Compound	Space group	Case	Functional	Remark	Result
HfZrO4	Pc	W on Hf's site next to interstitial H, polar orthorhombic phase, Hf and Zr in alternate (001) planes, charge -1, C1 symmetry	r2SCAN meta-GGA	-	H-W bond distance at the defect site 1.706 Å; total spin moment m_spin 2 Bohr magnetons
Ga2O3 (amorphous)	-	Ga atom (bonded to 6 O at 1.94 to 2.10 Å), defect-free, melt-quenched sample 6	r2SCAN with semicore states	such values missed their lab check; a learned potential made the glass	nuclear quadrupole coupling constant C_Q of ⁷¹Ga -8.8 MHz